Calculated properties

## SiF4 on the hydroxylated (001) facet of monoclinic-phase HfO2 bearing 7.6 bridging OH nm⁻², intact molecule, surface coverage 0.95 nm^-2
RPBE-D3//r2SCAN+rVV10 results
remark: not checked against measurements
ΔE_ads (negative means binding): -0.85 eV

## CoCp2 adsorbed on bare In0.5Ga0.5As(110), intact molecule, surface coverage 0.69 nm^-2
RPBE-D3//r2SCAN+rVV10 results
remark: the same calculation in r2SCAN+rVV10 missed its lab check; the alloy is an ordered stand-in
ΔE_ads (negative means binding): -0.86 eV

## adsorbed Al(CH3)2Cl on an Al3Sc(111) surface terminated by aluminum and scandium and already carrying 2.5 acetylacetonate ligands per square nanometer, 2.03 nm² cell, acac: acetylacetonate
RPBE//rev-vdW-DF2 results
remark: the same calculation in rev-vdW-DF2 missed its lab check on clean surfaces
binding energy to the surface (negative if bound): -0.81 eV

## adsorbed Mo(CO)6 on Mo(321) with preadsorbed NH at 10.8 per nm², supercell area of 1.67 nm²
r2SCAN+rVV10//rev-vdW-DF2 results
remark: the same calculation in rev-vdW-DF2 missed its lab check on clean surfaces
binding energy to the surface (negative if bound): -0.56 eV

## BF3 adsorbed on Pt(111)
RPBE//rev-vdW-DF2 results
remark: the same calculation in rev-vdW-DF2 missed its lab check
binding energy to the surface (negative if bound): 0.11 eV
formation energy E_f with respect to gaseous HF, BH3 and H2: -3.69 eV

## CH2CCH2 adsorbed on Si-terminated NiSi2(111) precovered with 2.6 Si per nm², 1.15 nm² cell
optB88-vdW//rev-vdW-DF2 results
remark: the same calculation in rev-vdW-DF2 missed its lab check on clean surfaces; the surface itself rearranges
binding energy to the surface (negative if bound): -1.94 eV
shift in adsorption energy vs. the clean surface (positive if weaker): 0.05 eV

## XeF2 on the fluorinated anatase TiO2(101) surface, terminal F 5.2 nm⁻², bridging F 5.2 nm⁻², intact molecule, surface coverage 0.86 nm^-2
HSE06-D3//r2SCAN+rVV10 results
remark: not checked against measurements
ΔE_ads (negative means binding): -0.34 eV

## MgCp2 adsorbed on bare β-Ga2O3(010), intact molecule, surface coverage 0.73 nm^-2
ωB97M-V//r2SCAN+rVV10 results
remark: not checked against measurements; partly dissociated, with a bond stretched by over 18%; the surface is metastable, as it has a lower form; a bond of the surface opens
ΔE_ads (negative means binding): -4.23 eV